First-principles data

r²SCAN run on H on O's site in a stack of amorphous HfO2 and amorphous SiO2 between TiN(001) electrodes with 1.7 more O per nm², 2.1 Å from the electrode's outer plane at interface 2 (with the amorphous SiO2), at a site bonded to 1 Si + 1 Ti, 8.6×10¹³ per cm² (remark: one site in one model; not checked against measurements) finished: formation energy at the metal gate Fermi level, chemical potentials from H2 and O2 molecules = 4.36 eV